a Si dangling bond back-bonded to two O and one Ge near the SiO2/Ge(001) interface (1.1 Å deep in amorphous SiO2 measured from interface 2, Fermi level at the VBM of Ge, H2 molecules as reservoir) was studied in r2SCAN (remark: one site in one model; a nearby site is lower; a lower state of another sort isn't counted; not checked against measurements), where its ΔEf (q = 0) from the H-terminated site equals 1.44 eV.